First-principles data

* H interstitial near SiO2 on both polar faces of Al0.25Ga0.75N, 3.4 Å into the Al0.25Ga0.75N from interface 1, the metal face, (0001), of Al0.25Ga0.75N against SiO2, bonded to 1 N at charge +1, bonded to 2 Al + 1 Ga at charge -1: DFT (r2SCAN) (remark: one site in one model; shallow levels aren't counted; its depth differs with its charge) equilibrium charge state with EF = E_VBM of Al0.25Ga0.75N 1 e, lowest-energy charge state with the Fermi level at the Al0.25Ga0.75N CBM -1 e